First-principles data

[r2SCAN+U shifted to the HSE06 gap] orthorhombic Mn₂BO₃F [Pnma]: refractive index at 589 nm (along a) = 1.76, refractive index at 589 nm (along b) = 1.72, refractive index at 589 nm (along c) = 1.74
[r2SCAN shifted to the HSE06 gap] tetragonal indium vanadate [I4₁/amd]: refractive index at 589 nm (across c) = 2.13, refractive index at 589 nm (along c) = 2.29
[r2SCAN shifted to the HSE06 gap] monoclinic Ag₄SiS₄ [C2]: refractive index at 589 nm (at 14° from a) = 2.74, refractive index at 589 nm (at 17° from c) = 3.10, refractive index at 589 nm (along b) = 3.10
[r2SCAN shifted to the HSE06 gap] tetragonal PuNp₄S₁₀ [I4/m]: refractive index at 589 nm (across c) = 3.53, refractive index at 589 nm (along c) = 3.42
[r2SCAN shifted to the HSE06 gap] orthorhombic MoMnN₂ [Pbcm]: refractive index at 589 nm (along a) = 4.89, refractive index at 589 nm (along b) = 4.87, refractive index at 589 nm (along c) = 4.31
[r2SCAN+rVV10 shifted to the HSE06 gap] monoclinic PaZnBr₆ [C2/m]: refractive index at 589 nm (along b) = 1.93, refractive index at 589 nm (at 52° from c) = 2.00, refractive index at 589 nm (at 33° from a) = 2.01
[r2SCAN+U shifted to the HSE06 gap] LaBi4Fe5O15 [P1]: refractive index at 589 nm (at 35° from b) = 2.49, refractive index at 589 nm (at 37° from a) = 2.59, refractive index at 589 nm (at 38° from c) = 2.60
[r2SCAN+rVV10 shifted to the HSE06 gap] AgPb4O4Cl [P4/n]: refractive index at 589 nm (across c) = 2.42, refractive index at 589 nm (along c) = 2.45
[r2SCAN+U shifted to the HSE06 gap] Ba3CrZr2O9 [C2/m]: refractive index at 589 nm (at 35° from a) = 2.13, refractive index at 589 nm (at 36° from c) = 2.26, refractive index at 589 nm (along b) = 2.28
[r2SCAN+rVV10 shifted to the HSE06 gap] monoclinic C₁₀H₂₀N₂O₆ [P2₁/c]: refractive index at 589 nm (along b) = 1.53, refractive index at 589 nm (at 29° from a) = 1.53, refractive index at 589 nm (at 41° from c) = 1.61
[r2SCAN+U+rVV10 shifted to the HSE06 gap] orthorhombic C₃H₇NNiO₇ [P2₁2₁2₁]: refractive index at 589 nm (along a) = 1.58, refractive index at 589 nm (along b) = 1.61, refractive index at 589 nm (along c) = 1.55
[r2SCAN shifted to the HSE06 gap] NaN2HO6 [C2/c]: refractive index at 589 nm (at 23° from c) = 1.42, refractive index at 589 nm (along b) = 1.63, refractive index at 589 nm (at 16° from a) = 1.76
[r2SCAN+rVV10 shifted to the HSE06 gap] orthorhombic LiKCsBr₃ [Cmcm]: refractive index at 589 nm (along a) = 1.67, refractive index at 589 nm (along b) = 1.66, refractive index at 589 nm (along c) = 1.66
[r2SCAN+rVV10 shifted to the HSE06 gap] K2Mg2BiSb [P4mm]: refractive index at 589 nm (across c) = 3.42, refractive index at 589 nm (along c) = 3.38
[r2SCAN shifted to the HSE06 gap] Sr2GeO4 [I4/mmm]: refractive index at 589 nm (across c) = 1.90, refractive index at 589 nm (along c) = 1.92
[r2SCAN+rVV10 shifted to the HSE06 gap] orthorhombic BiCa₄S₂ [Cmcm]: refractive index at 589 nm (along a) = 2.69, refractive index at 589 nm (along b) = 2.37, refractive index at 589 nm (along c) = 2.64
[r2SCAN+rVV10 shifted to the HSE06 gap] monoclinic TiSeO₃F₂ [P2₁/c]: refractive index at 589 nm (at 26° from c) = 1.92, refractive index at 589 nm (at 48° from a) = 1.93, refractive index at 589 nm (along b) = 2.08
[r2SCAN+rVV10 shifted to the HSE06 gap] rhombohedral SnNp₃K₂S₈ [R3m]: refractive index at 589 nm (across c) = 2.93, refractive index at 589 nm (along c) = 2.40
[r2SCAN shifted to the HSE06 gap] orthorhombic rubidium dimolybdate [Ama2]: refractive index at 589 nm (along a) = 1.94, refractive index at 589 nm (along b) = 1.90, refractive index at 589 nm (along c) = 1.89
[r2SCAN shifted to the HSE06 gap] tetragonal In₅CuS₈ [P4̄2m]: refractive index at 589 nm (across c) = 2.54, refractive index at 589 nm (along c) = 2.72
[r2SCAN+rVV10 shifted to the HSE06 gap] trigonal Eu₂SrI₆ [P3̄1m]: refractive index at 589 nm (across c) = 1.89, refractive index at 589 nm (along c) = 1.86
[r2SCAN shifted to the HSE06 gap] monoclinic CsMgCl₃·6H₂O [C2/c]: refractive index at 589 nm (perpendicular to the bc plane) = 1.51, refractive index at 589 nm (along c) = 1.52, refractive index at 589 nm (along b) = 1.53
[r2SCAN+rVV10 shifted to the HSE06 gap] monoclinic HgCsAsS₃ [P2₁/c]: refractive index at 589 nm (nearly perpendicular to the bc plane) = 2.30, refractive index at 589 nm (at 10° from c) = 2.52, refractive index at 589 nm (along b) = 2.56
[r2SCAN+U shifted to the HSE06 gap] rhombohedral Fe₃TiSn₂P₆O₂₄ [R3]: refractive index at 589 nm (across c) = 1.99, refractive index at 589 nm (along c) = 2.06
[r2SCAN+U shifted to the HSE06 gap] triclinic CrNa₄O₄ [P1̄]: refractive index at 589 nm (at 52° from b) = 1.71, refractive index at 589 nm (at 40° from a) = 1.73, refractive index at 589 nm (at 38° from c) = 1.76
[r2SCAN+U shifted to the HSE06 gap] hexagonal SnCo₃O₈ [P6₃mc]: refractive index at 589 nm (across c) = 3.08, refractive index at 589 nm (along c) = 2.72
[r2SCAN+rVV10 shifted to the HSE06 gap] LiCaBi [P-62m]: refractive index at 589 nm (across c) = 4.41, refractive index at 589 nm (along c) = 3.96
[r2SCAN+rVV10 shifted to the HSE06 gap] TlSnBr3 [R3c]: refractive index at 589 nm (across c) = 2.41, refractive index at 589 nm (along c) = 2.34
[r2SCAN+rVV10 shifted to the HSE06 gap] trigonal SnInS₃ [P3̄1m]: refractive index at 589 nm (across c) = 3.45, refractive index at 589 nm (along c) = 3.02
[r2SCAN shifted to the HSE06 gap] CaP4 [P21/c]: refractive index at 589 nm (at 19° from a) = 2.92, refractive index at 589 nm (at 10° from c) = 3.32, refractive index at 589 nm (along b) = 3.44
[r2SCAN+rVV10 shifted to the HSE06 gap] monoclinic ordered InI₀.₂Br₀.₈ [C2/m]: refractive index at 589 nm (at 45° from c) = 3.17, refractive index at 589 nm (at 20° from a) = 3.39, refractive index at 589 nm (along b) = 3.50
[r2SCAN+rVV10 shifted to the HSE06 gap] C15H14CuIN6O2 [P-1]: refractive index at 589 nm (at 28° from c) = 1.71, refractive index at 589 nm (at 17° from b) = 2.00, refractive index at 589 nm (at 58° from a) = 2.05